When In on P's site near the interface of pseudomorphic In0.5Ga0.5As on InP(001) (2.1 Å into the InP from interface 1, at a site bonded to 4 In) is calculated with TASK (remark: one site in one model; one charge is only metastable; the same calculation in HSE06 missed its lab check), the thermodynamic charge-state transition energy (+2/+1) from the valence band top of In₀.₅Ga₀.₅As is -0.26 eV and the thermodynamic charge-state transition energy (-1/-2) from the valence band top of In₀.₅Ga₀.₅As is 0.89 eV.